[PBEsol on r2SCAN+rVV10 geometries] isolated slab with 6 metal-atom layers built from bulk P42/nmc ZrO2 in the (101) orientation, indexed on a 3.6 × 3.6 × 5.2 Å cell, clean surfaces, 1 Sn substituting for Zr per 45 Å² cell, dopants in the subsurface cation layer (remark: the same calculation in r2SCAN+rVV10 missed its lab check): segregation energy from the film's middle (negative if favorable) = -0.030 eV per Sn